Calculated properties

[rev-vdW-DF2] adsorbed CH3CHCHC on N/Ti-terminated TiN(100): minimum adsorbate–surface C–N distance = 1.42 Å, minimum adsorbate–surface C–Ti distance = 2.11 Å, r_max(C–C), adsorbate-internal bonds = 1.52 Å, longest intra-adsorbate C-H bond length = 1.11 Å
[r2SCAN+rVV10] CF2 adsorbed on Si(100)-(2×1), with one NH2 and one H on each dimer, and every NH2 on the same side of the row, coverage 0.85 per nm², intact (remark: at best metastable, as a reacted form is lower in r2SCAN+rVV10): shortest C-N bond length between adsorbate and surface = 1.55 Å, largest change in C-F bond length on adsorption = 0.115 Å
[r2SCAN+rVV10] adsorbed CH2 on β-Si3N4(0001) with surface densities of 6.0 nm⁻² NH2 and 6.0 nm⁻² NH, coverage 0.67 per nm², intact (remark: at best metastable, as a reacted form is lower in r2SCAN+rVV10): shortest C-N bond length between adsorbate and surface = 1.54 Å, largest change in C-H bond length on adsorption = 0.020 Å